{"compound": "an α-In2Se3-type monolayer of In2S3", "system": "at +2% biaxial strain, relaxed from a polar start, fourfold metal below and sixfold above", "method": "r2SCAN", "remark": "not checked against measurements", "VBM energy with the top-side vacuum level set to zero [eV]": -7.467, "conduction band minimum relative to the top vacuum level [eV]": -5.961}
{"compound": "a-SiO2 (4.1 OH/nm²)", "system": "reaction O-[C6H15Si]* + HfCl4 → O-HfCl3* + [C6H15Si]Cl at a full inhibitor layer of butyl(dimethylamino)dimethylsilane (bound by SiMe2(nBu)(NMe2) + H* → SiC6H15* + C2H7N; 2.1 per nm²), 1.45 nm² cell, gas at 10 Pa", "method": "transition-state theory on HSE06-D3(BJ)//r2SCAN+rVV10", "remark": "not checked against measurements; one patch of a glass that a learned potential made; the slab has a lower form; with estimated vibrations", "log₁₀ of the net reaction rate per surface site (s⁻¹) at 150 °C, side reactions ignored": -15.0, "log₁₀ of the net reaction rate per surface site (s⁻¹) at 250 °C, side reactions ignored": -12.2, "log₁₀ of the net reaction rate per surface site (s⁻¹) at 350 °C, side reactions ignored": -10.3}
{"compound": "cubic cadmium monosulfide", "space_group": "F-43m, No. 216", "system": "tin-for-cadmium substitution (Sn_Cd)", "method": "HSE06", "remark": "a charge may not be stable", "(2+/+) charge transition level above the VBM [eV]": 1.47, "(2+/+) charge transition level below the CBM [eV]": 0.64, "(+/0) charge transition level above the VBM [eV]": 1.54, "(+/0) charge transition level below the CBM [eV]": 0.57}
{"compound": "gallium monoarsenide", "space_group": "F-43m, No. 216", "system": "Fe substituting for Ga at the Ga core of a 90° Shockley partial, Burgers vector 1/6⟨112⟩, line along ⟨110⟩, glide plane (111), core structure: glide set, with the double-period reconstruction, one defect per 16.0 Å of line", "method": "HSE06 on r2SCAN geometries", "remark": "not checked against measurements; includes the potential of a charged line, which depends on the cell", "core-site defect level (+1/-1) above bulk E_v [eV]": 0.66}
{"compound": "ClF3 bound to hydroxylated monoclinic HfO2(-111), areal OH densities: terminal 2.3/nm², bridging 2.3/nm²", "system": "coverage 0.76 per nm², reacted: split into F2Cl (on Hf) and F (on Hf), 1 Cl-F bond opened", "method": "HSE06-D3//r2SCAN+rVV10", "remark": "not checked against measurements; other products may be lower", "reactive chemisorption energy, gas-phase reference (negative = exothermic) [eV]": -3.06}
{"compound": "Ta-on-Nb substitutional defect at the 180° ferroelectric domain wall parallel to (11-20) in R3c LiNbO3", "system": "the Y wall, charge 0, defect at (0.5, 0.5, 0.5) of the non-polar parent's rhombohedral cell, one defect per 82 Å² of wall", "method": "r2SCAN+rVV10", "remark": "not checked against measurements", "barrier to the wall stepping through the defect in the more favourable direction [eV]": 0.174, "harder-direction activation barrier for a domain-wall step across the defect [eV]": 0.174, "highest overall energy barrier for domain-wall motion past the defect in the easier direction [eV]": 0.257, "overall DW propagation barrier across the defect site (harder direction) [eV]": 0.257, "domain-wall motion barrier without the defect, for the same wall area [eV]": 0.212}
{"compound": "the transition state of the gas-phase abstraction Rh(acac)(cod) + OH → Rh(CH3C(O)CHC(CH2)O)(cod) + H2O", "system": "doublet path; acac: acetylacetonate, cod: 1,5-cyclooctadiene", "method": "ωB97X-D3(BJ)", "abs(ν_imag) [cm^-1]": 1152, "rhodium–oxygen interatomic distance for the additional bond joining the reactants [Å]": 2.09, "MBO(Rh–O) for the additional bond between reactants 1 and 2": 0.51, "Hirshfeld fragment charge (first reactant) [e]": 0.15, "N_α − N_β on the first reactant fragment": 0.97}
{"compound": "F2 adsorbed on fluorinated wurtzite ZnO(10-10), with 11.9 F per nm²", "system": "coverage 0.75 per nm², reacted: split into 2 × F (on Zn), 1 F-F bond opened", "method": "r2SCAN+rVV10", "remark": "not checked against measurements; the surface is metastable, as it has a lower form; other products may be lower", "reactive chemisorption energy, gas-phase reference (negative = exothermic) [eV]": -3.61}